First-principles data

HSE gives tetragonal CuRbC2 (space group P42/mmc) a calculated band-gap energy of 3.09 eV.